Computed values

When the bcc Mo Σ13(510)[001] symmetric tilt GB with Ag solute (substituting for Mo, 1.32 solute atoms per nm²) is calculated with LAK + Landauer transport (remark: the same calculation in r2SCAN missed its lab check on pure metals' clean boundaries; may not be converged), the additional specific resistance due to the solute is 0.226 fΩ m², the area-normalized resistance is 0.851 fΩ m², the electron reflection coefficient R (mean) is 50.3 % and the Landauer conductance per unit cross-sectional area is 0.5914 ×10¹⁵ S/m².